Q: What does PBEsol ΔSCF on r²SCAN geometries give for an added N atom (bonded to 2 W at 1.94 to 2.08 Å and 1 Hf at 2.14 Å; 1.3 Å outside the electrode's outer plane that the polarization points away from) at N on O's site (1.3 Å outside the electrode's outer plane that the polarization points away from) in a stack of metal–insulator–metal stack of o-Hf0.5Zr0.5O2 and two W(001) contacts, enriched in oxygen by 6.0 atoms per nm² (remark: atoms' shifts narrowly missed their lab check; one small model of the interface; the stack has a lower, rebuilt form; the oxide's binding energies are probably too high)?
A: The N 1s BE (vs. EF, calibrated to one measured line) is 396.40 eV.